{"formula": "amorphous form of InGaZnO4", "case": "In atom (bonded to 5 O; 3.99 Å from the defect) at an O vacancy (charge 0; the missing O was bonded to 2 In and 2 Zn; nearest metals In at 1.7 Å, Zn at 1.8 Å, In at 2.4 Å, Ga at 3.0 Å and Zn at 3.5 Å)", "xc": "HSE06 on r²SCAN geometries", "remark": "such values missed their lab check, which had only other elements; a learned potential made the glass; includes a lasting rearrangement of the glass", "C_Q (e²qQ/h) of ¹¹⁵In [MHz]": -299}
{"formula": "amorphous phase of In-Ga-Zn-O with 10:1:1 cation stoichiometry", "case": "In atom (bonded to 6 O at 2.09 to 2.27 Å), defect-free, quenched sample 3", "xc": "DFT (r2SCAN)", "remark": "such values missed their lab check, which had only other elements; a learned potential made the glass", "C_Q (e²qQ/h) of ¹¹⁵In [MHz]": 232, "electric field gradient asymmetry parameter": 0.27}
{"formula": "amorphous ternary oxide containing indium and zinc in a mole ratio of 5 to 1", "case": "In atom (bonded to 6 O; 3.54 Å from the defect) at an O vacancy (charge +2; the missing O was bonded to 4 In; nearest metals In at 2.1 Å, In at 2.2 Å, In at 2.3 Å, In at 2.3 Å and In at 3.4 Å)", "xc": "LAK on r²SCAN geometries", "remark": "such values missed their lab check, which had only other elements; a learned potential made the glass; includes a lasting rearrangement of the glass", "C_Q (e²qQ/h) of ¹¹⁵In [MHz]": 169}
{"formula": "amorphous ternary oxide containing indium and zinc in a mole ratio of 1 to 1", "case": "In atom (bonded to 5 O; 2.73 Å from the defect) at an O vacancy holding two H (charge +2; as one H on metal and a hydroxyl; the missing O was bonded to 3 In and 1 Zn; nearest metals Zn at 1.9 Å, In at 2.2 Å, In at 2.2 Å, In at 2.7 Å and Zn at 3.3 Å)", "xc": "HSE06 on r²SCAN geometries", "remark": "such values missed their lab check, which had only other elements; a learned potential made the glass; the structure isn't a minimum in HSE06", "C_Q (e²qQ/h) of ¹¹⁵In [MHz]": -275}
{"formula": "amorphous In-Ga oxide (In:Ga = 1:1)", "case": "In atom (bonded to 5 O at 2.12 to 2.26 Å), defect-free, quenched sample 4", "xc": "LAK on r²SCAN geometries", "remark": "such values missed their lab check, which had only other elements; a learned potential made the glass", "C_Q (e²qQ/h) of ¹¹⁵In [MHz]": 258}
{"formula": "amorphous In-Ga-Zn oxide (In:Ga:Zn = 2:1:1)", "case": "In atom (bonded to 6 O; to 5 O without the defect; 3.85 Å from the defect) at interstitial H (charge -1; as H on metal; nearest metals Zn at 1.6 Å, In at 1.8 Å, In at 3.2 Å, In at 3.4 Å and Ga at 3.5 Å)", "xc": "LAK on r²SCAN geometries", "remark": "such values missed their lab check, which had only other elements; a learned potential made the glass; usually not the lowest form at this charge; includes a lasting rearrangement of the glass", "C_Q (e²qQ/h) of ¹¹⁵In [MHz]": 171}
{"formula": "amorphous phase of In-Ga-Zn-O with 3:1:1 cation stoichiometry", "case": "In atom (bonded to 5 O; to 6 O without the defect; 1.69 Å from the defect) at an O vacancy (charge 0; the missing O was bonded to 2 In and 1 Zn; nearest metals In at 1.7 Å, Zn at 1.8 Å, In at 1.9 Å, In at 3.3 Å and Zn at 3.3 Å)", "xc": "HSE06 on r²SCAN geometries", "remark": "such values missed their lab check, which had only other elements; a learned potential made the glass; it may ionize in a larger cell; includes a lasting rearrangement of the glass", "C_Q (e²qQ/h) of ¹¹⁵In [MHz]": 254}
{"formula": "amorphous ternary oxide containing indium and gallium in a mole ratio of 3 to 1", "case": "In atom (bonded to 6 O at 2.09 to 2.40 Å), defect-free, quenched sample 1", "xc": "DFT (r2SCAN)", "remark": "such values missed their lab check, which had only other elements; a learned potential made the glass", "C_Q (e²qQ/h) of ¹¹⁵In [MHz]": 155, "electric field gradient asymmetry parameter": 0.41}
{"formula": "amorphous phase of In-Ga-Zn-O with 3:1:2 cation stoichiometry", "case": "In atom (bonded to 5 O; 3.53 Å from the defect) at an O vacancy holding one H (charge -1; as H on metal; the missing O was bonded to 2 In, 1 Ga and 1 Zn; nearest metals Ga at 1.9 Å, Zn at 1.9 Å, In at 2.1 Å, In at 2.3 Å and In at 3.7 Å)", "xc": "HSE06 on r²SCAN geometries", "remark": "such values missed their lab check, which had only other elements; a learned potential made the glass; metals trap two of the electrons, and in HSE06 such forms are almost never as stable as charge +1", "C_Q (e²qQ/h) of ¹¹⁵In [MHz]": -283}
{"formula": "amorphous form of In2O3", "case": "In atom (bonded to 6 O at 2.07 to 2.34 Å) (the higher in coupling of 2 such), defect-free, quenched sample 1", "xc": "LAK on r²SCAN geometries", "remark": "such values missed their lab check, which had only other elements; a learned potential made the glass", "C_Q (e²qQ/h) of ¹¹⁵In [MHz]": 244}
{"formula": "amorphous In-Ga-Zn oxide (In:Ga:Zn = 4:2:3)", "case": "In atom (bonded to 5 O; 3.09 Å from the defect) at an O vacancy (charge +2; the missing O was bonded to 2 In and 1 Zn; nearest metals Zn at 2.0 Å, In at 2.4 Å, In at 2.6 Å, In at 3.1 Å and Zn at 3.1 Å)", "xc": "DFT (r2SCAN)", "remark": "such values missed their lab check, which had only other elements; a learned potential made the glass", "C_Q (e²qQ/h) of ¹¹⁵In [MHz]": -214, "electric field gradient asymmetry parameter": 0.86}
{"formula": "amorphous In-Ga-Zn oxide (In:Ga:Zn = 5:1:6)", "case": "In atom (bonded to 6 O at 2.08 to 2.44 Å), defect-free, quenched sample 1", "xc": "HSE06 on r²SCAN geometries", "remark": "such values missed their lab check, which had only other elements; a learned potential made the glass", "C_Q (e²qQ/h) of ¹¹⁵In [MHz]": -218}
{"formula": "amorphous phase of In-Ga-Zn-O with 1:1:2 cation stoichiometry", "case": "In atom (bonded to 5 O; 2.76 Å from the defect) at interstitial H (charge +1; as a hydroxyl; nearest metals Zn at 2.2 Å, Zn at 2.5 Å, In at 2.6 Å, In at 2.8 Å and In at 2.8 Å)", "xc": "LAK on r²SCAN geometries", "remark": "such values missed their lab check, which had only other elements; a learned potential made the glass", "C_Q (e²qQ/h) of ¹¹⁵In [MHz]": -214}
{"formula": "amorphous In-Ga-Zn oxide (In:Ga:Zn = 2:1:2)", "case": "In atom (bonded to 6 O; 2.73 Å from the defect) at interstitial H (charge +1; as a hydroxyl; nearest metals In at 2.6 Å, Zn at 2.7 Å, In at 2.7 Å, In at 2.7 Å and In at 2.8 Å)", "xc": "HSE06 on r²SCAN geometries", "remark": "such values missed their lab check, which had only other elements; a learned potential made the glass", "C_Q (e²qQ/h) of ¹¹⁵In [MHz]": -147}